Computed values

Ag9Cu [C2/m], +2% uniaxial strain along [001]
functional: r2SCAN meta-GGA
cell length a: 19.92 angstrom
b-axis length: 2.874 angstrom
cell parameter along the c axis: 5.947 angstrom
D_calc: 10.20 g/cc
average nearest-neighbour interatomic distance: 2.809 angstrom
distance from silver to the closest atom in its first coordination shell: 2.753 angstrom